Computed values

crystal, space group, case, functional, remark, result
Mg2Pt4Si, P4/mmm, -, r2SCAN, -, V/N 16 Å³/atom
ZrTiNi6, P6_3/mmc, -, r2SCAN, -, bulk modulus 199 GPa
HoTaO4, C2/c, Zr substitutional on Ho, the study of a defect in HSE06 (with r2SCAN's lattice and size correction), 4f levels left out, "HSE06 dopant donor ionization energy EC − ED 0.75 eV; HSE06 acceptor ionisation energy of the defect, measured from the top of the valence band 5.39 eV; HSE06-calculated depth ΔE of the deepest defect level from the closer of Ec and Ev 0.75 eV"
TlGa2AlAs4, I-4, -, QSGW with the vertex, -, fundamental gap from vertex-corrected quasiparticle self-consistent GW 1.05 eV; smallest direct gap in vertex-corrected quasiparticle self-consistent GW 1.05 eV
K6SeS2, Immm, (010) facet, r2SCAN, -, surface formation energy 0.3 J/m2
Y10Ge5Sb, Amm2, -, r2SCAN, -, V/N 26 Å³/atom
CdZn3In2Al2As4S4, Cmm2, -, r2SCAN, -, V/N 23 Å³/atom
Ti6RhGa, P-6m2, -, r2SCAN, -, theoretical density 5.88 g/cc; energy relative to competing phases 125 meV/atom; cohesive energy (E_coh) 4.85 eV atom⁻¹; N(EF) 0.82 per eV per atom
Ge(SeO3)(TeO3), P2_13, -, r2SCAN+rVV10, -, elastic shear modulus 41 GPa; modulus of elasticity 101 GPa
V6MoSe14, P6_3/m, (0001) facet, r2SCAN+D4, -, valence band maximum below the vacuum level 5.7 eV
LuAcS3, Pnma, -, r2SCAN+rVV10, -, smallest principal value of the conduction-band effective mass tensor 0.84 m₀; largest principal value of the conduction-band effective mass tensor 2.02 m₀; energy separation to the next conduction band at the CBM 0.14 eV; smallest splitting between the lowest and next conduction bands near the conduction band minimum 0.05 eV; absolute CBM offset between spin channels 0.00 eV; smallest principal effective mass of holes 0.31 m₀
Ca2SeS, P6_3/mmc, -, r2SCAN+rVV10, -, formation energy per atom -2.4 eV atom⁻¹